Compound  Case  Functional  Remark  Result
non-crystalline Ga-Zn oxide of metal composition Ga:Zn = 1:2  Zn atom (bonded to 4 O; to 5 O without the defect; 3.89 Å from the defect) at an O vacancy (charge +2; the missing O was bonded to 1 Ga and 3 Zn; nearest metals Ga at 2.1 Å, Zn at 2.3 Å, Zn at 2.4 Å, Zn at 2.5 Å and Zn at 3.2 Å)  r²SCAN  such values missed their lab check; a learned potential made the glass  quadrupole coupling C_Q of ⁶⁷Zn -21.0 MHz; field-gradient asymmetry η 0.42
amorphous InGaZnO_x (In/Ga/Zn molar ratio 5/1/6)  Zn atom (bonded to 4 O at 1.91 to 2.15 Å), quenched, defect-free, sample ID 6  HSE06 on r2SCAN geometries  such values missed their lab check; a learned potential made the glass  quadrupole coupling C_Q of ⁶⁷Zn 27.1 MHz
non-crystalline Ga-Zn oxide of metal composition Ga:Zn = 1:5  Zn atom (bonded to 4 O at 1.87 to 2.04 Å), quenched, defect-free, sample ID 5  r²SCAN  such values missed their lab check; a learned potential made the glass  quadrupole coupling C_Q of ⁶⁷Zn 26.8 MHz; field-gradient asymmetry η 0.65
amorphous In-Zn oxide (In:Zn = 1:3)  Zn atom (bonded to 3 O; to 4 O without the defect; 1.48 Å from the defect) at an O vacancy with one H 3.9 Å away (charge -1; as H on metal; the missing O was bonded to 1 In and 3 Zn; the metals nearest to the vacant site are Zn at 1.5 Å, Zn at 1.7 Å, Zn at 1.8 Å, Zn at 2.6 Å and Zn at 2.9 Å)  r²SCAN  such values missed their lab check; a learned potential made the glass; metals trap two of the electrons, and in HSE06 such forms are almost never as stable as charge +1  quadrupole coupling C_Q of ⁶⁷Zn 14.1 MHz; field-gradient asymmetry η 0.89
non-crystalline Ga-Zn oxide of metal composition Ga:Zn = 1:1  Zn atom (bonded to 5 O; to 4 O without the defect; 2.84 Å from the defect) at interstitial H (charge -1; as a hydroxyl; nearest metals Ga at 2.5 Å, Zn at 2.6 Å, Zn at 2.8 Å, Zn at 2.8 Å and Ga at 3.1 Å)  HSE06 on r2SCAN geometries  such values missed their lab check; a learned potential made the glass; metals trap two of the electrons; includes a lasting rearrangement of the glass; the sign means little, as η is near 1  quadrupole coupling C_Q of ⁶⁷Zn 22.7 MHz
amorphous InGaZnO_x (In/Ga/Zn molar ratio 5/1/3)  Zn atom (bonded to 4 O; 2.86 Å from the defect) at an O vacancy holding one H (charge +1; as H on metal; the missing O was bonded to 2 In and 2 Zn; nearest metals Zn at 1.8 Å, In at 2.2 Å, In at 2.2 Å, Zn at 2.9 Å and Zn at 3.5 Å)  HSE06 on r2SCAN geometries  such values missed their lab check; a learned potential made the glass  quadrupole coupling C_Q of ⁶⁷Zn 21.3 MHz
non-crystalline Ga-Zn oxide of metal composition Ga:Zn = 2:1  Zn atom (bonded to 4 O; 3.74 Å from the defect) at interstitial H (charge -1; as a hydroxyl; nearest metals Zn at 2.3 Å, Ga at 2.4 Å, Ga at 2.5 Å, Ga at 2.7 Å and Ga at 2.8 Å)  r²SCAN  such values missed their lab check; a learned potential made the glass; metals trap two of the electrons; includes a lasting rearrangement of the glass  quadrupole coupling C_Q of ⁶⁷Zn 21.2 MHz; field-gradient asymmetry η 0.85
non-crystalline In-Zn oxide of metal composition In:Zn = 1:2  Zn atom (bonded to 4 O at 1.96 to 2.11 Å), quenched, defect-free, sample ID 5  r²SCAN  such values missed their lab check; a learned potential made the glass; the sign means little, as η is near 1  quadrupole coupling C_Q of ⁶⁷Zn 22.6 MHz; field-gradient asymmetry η 0.94
non-crystalline In-Zn oxide of metal composition In:Zn = 1:5  Zn atom (bonded to 4 O at 1.93 to 2.01 Å), quenched, defect-free, sample ID 3  HSE06 on r2SCAN geometries  such values missed their lab check; a learned potential made the glass  quadrupole coupling C_Q of ⁶⁷Zn 20.9 MHz
amorphous InGaZnO_x (In/Ga/Zn molar ratio 1/4/1)  Zn atom (bonded to 5 O; 2.54 Å from the defect) at interstitial H (charge +1; as a hydroxyl; nearest metals Zn at 2.5 Å, Ga at 2.5 Å, Ga at 2.6 Å, Zn at 2.6 Å and Ga at 2.7 Å)  LAK on r2SCAN geometries  such values missed their lab check; a learned potential made the glass; the sign means little, as η is near 1  quadrupole coupling C_Q of ⁶⁷Zn -20.4 MHz
amorphous InGaZnO_x (In/Ga/Zn molar ratio 2/1/3)  Zn atom (bonded to 4 O; 2.57 Å from the defect) at interstitial H (charge +1; as a hydroxyl; nearest metals Zn at 2.5 Å, Zn at 2.5 Å, Zn at 2.6 Å, In at 2.7 Å and In at 3.2 Å)  r²SCAN  such values missed their lab check; a learned potential made the glass; includes a lasting rearrangement of the glass; the sign means little, as η is near 1  quadrupole coupling C_Q of ⁶⁷Zn -22.9 MHz; field-gradient asymmetry η 0.90
amorphous InGaZnO_x (In/Ga/Zn molar ratio 1/1/2)  Zn atom (bonded to 4 O; 2.25 Å from the defect) at an O vacancy holding two H (charge +2; as one H on metal and a hydroxyl; the missing O was bonded to 2 In and 2 Zn; nearest metals Zn at 1.9 Å, In at 2.2 Å, In at 2.5 Å, Zn at 2.6 Å and Ga at 3.3 Å)  LAK on r2SCAN geometries  such values missed their lab check; a learned potential made the glass  quadrupole coupling C_Q of ⁶⁷Zn 22.1 MHz
non-crystalline Ga-Zn oxide of metal composition Ga:Zn = 5:1  Zn atom (bonded to 4 O at 1.93 to 2.06 Å), quenched, defect-free, sample ID 5  r²SCAN  such values missed their lab check; a learned potential made the glass  quadrupole coupling C_Q of ⁶⁷Zn 25.1 MHz; field-gradient asymmetry η 0.53
amorphous In-Ga-Zn oxide (In:Ga:Zn = 1:1:4)  Zn atom (bonded to 4 O; 3.35 Å from the defect) at interstitial H (charge -1; as a hydroxyl; nearest metals Zn at 2.3 Å, Zn at 2.7 Å, Zn at 2.7 Å, Ga at 2.8 Å and In at 2.8 Å)  r²SCAN  such values missed their lab check; a learned potential made the glass; metals trap two of the electrons, and in HSE06 such forms are almost never as stable as charge +1; includes a lasting rearrangement of the glass  quadrupole coupling C_Q of ⁶⁷Zn 25.7 MHz; field-gradient asymmetry η 0.68
non-crystalline In-Zn oxide of metal composition In:Zn = 1:1  Zn atom (bonded to 4 O; 2.59 Å from the defect) at an O vacancy holding two H (charge 0; as two H on metals; the missing O was bonded to 3 In; nearest metals In at 1.9 Å, In at 2.3 Å, In at 2.4 Å, Zn at 3.2 Å and Zn at 3.3 Å)  LAK on r2SCAN geometries  such values missed their lab check; a learned potential made the glass; includes a lasting rearrangement of the glass  quadrupole coupling C_Q of ⁶⁷Zn 15.0 MHz
amorphous InGaZnO_x (In/Ga/Zn molar ratio 1/2/1)  Zn atom (bonded to 3 O and 1 H; to 4 O without the defect; 1.96 Å from the defect) at an O vacancy holding one H (charge -1; as H on metal; the missing O was bonded to 1 In, 1 Ga and 1 Zn; nearest metals Ga at 1.8 Å, Zn at 2.1 Å, In at 2.6 Å, Zn at 3.0 Å and Ga at 3.2 Å)  LAK on r2SCAN geometries  such values missed their lab check; a learned potential made the glass; it may ionize in a larger cell; metals trap two of the electrons, and in HSE06 such forms are almost never as stable as charge +1  quadrupole coupling C_Q of ⁶⁷Zn 33.7 MHz